melt-quenched amorphous InGaZnO₄ (quench rate 3 K/ps), O atom (bonded to 2 In and 1 Ga at 1.83 to 2.14 Å), pristine, quenched model 2 by r2SCAN meta-GGA (remark: such values missed their lab check; a learned potential made the glass) -> quadrupole coupling C_Q of ¹⁷O 5.66 MHz, field-gradient asymmetry η 0.49